First-principles data

HISS gives Y on Si's site in zinc-blende SiGe in F-43m (an ordered alloy, net spin 1 μB at charge 0 and 0 μB at charge -1) a mass-weighted displacement ΔQ between the charge states (0/-1) of 4.90 amu^½ Å and a largest displacement of an atom between the charge states (0/-1) of 0.40 Å.